First-principles data

HSE06 on r2SCAN geometries gives an O atom (bonded to 1 In and 2 Ga at 1.84 to 2.10 Å) in a-InGaZnO4 at a low density of 5.24 g/cm³ (defect-free quenched configuration #5) (remark: such values missed their lab check; a learned potential made the glass) a quadrupole coupling C_Q of ¹⁷O of 5.67 MHz.